Computed values

According to DFT-PBEsol, ZrCd in P4/mmm has a total magnetic moment per atom of 0.00 μB/atom. At the DFT-r2SCAN level, Y2B3C2 in Cmmm shows a total magnetic moment per atom of 0.00 μB/atom. At the DFT-r2SCAN level, Li3Mg4TaO8 in Cm shows a total magnetic moment per atom of 0.00 μB/atom. According to DFT-PBEsol, Zr3Ni16Ru4P6 in Cm has a total magnetic moment per atom of 0.00 μB/atom. At the DFT-r2SCAN level, K2Cd3Tl in R-3m shows a total magnetic moment per atom of 0.00 μB/atom. According to r2SCAN+D4, NOClF4 in I4cm has a total magnetic moment per atom of 0.00 μB/atom. At the r2SCAN+rVV10 level, CsAgMoS4 in I-4 shows a total magnetic moment per atom of 0.00 μB/atom. At the DFT-r2SCAN level, NaBaOsH7 in P1 shows a total magnetic moment per atom of 0.00 μB/atom. According to DFT-r2SCAN, rubidium dititanate (Rb2Ti2O5) in C2/m has a total magnetic moment per atom of 0.00 μB/atom. According to r2SCAN+rVV10, Li2(OH)F in I4mm has a total magnetic moment per atom of 0.00 μB/atom. According to DFT-r2SCAN, Tl2Ba2O5 in Pnma has a total magnetic moment per atom of 0.00 μB/atom. According to DFT-PBEsol, Ni3Si8 in Pm-3m has a total magnetic moment per atom of 0.00 μB/atom. At the DFT-r2SCAN level, AuCrSe4 in P2/m shows a total magnetic moment per atom of 0.00 μB/atom. At the DFT-r2SCAN level, Zn8Ga in P-31m shows a total magnetic moment per atom of 0.00 μB/atom. According to DFT-r2SCAN, Li3ZnSbO5 in Cm has a total magnetic moment per atom of 0.00 μB/atom. At the DFT-r2SCAN level, Zr2NiN in Cmcm shows a total magnetic moment per atom of 0.00 μB/atom. At the DFT-r2SCAN level, barium hexafluoropalladate (BaPdF6) in R-3m shows a total magnetic moment per atom of 0.00 μB/atom. According to optB86b-vdW, rhombohedral cesium germanium bromide has a total magnetic moment per atom of 0.00 μB/atom. At the DFT-r2SCAN level, KAlGeO4 in I-4 shows a total magnetic moment per atom of 0.00 μB/atom. At the DFT-r2SCAN level, Ag5Pb2O6 in P-31m shows a total magnetic moment per atom of 0.00 μB/atom. According to DFT-r2SCAN, RbLi3F4 in P-62c has a total magnetic moment per atom of 0.00 μB/atom. At the vdW-DF3-opt2 level, InSnTe in R-3m shows a total magnetic moment per atom of 0.00 μB/atom. According to DFT-r2SCAN, TlPbO3 in R3c has a total magnetic moment per atom of 0.00 μB/atom. At the r2SCAN+rVV10 level, PdTeSe in Cc shows a total magnetic moment per atom of 0.00 μB/atom.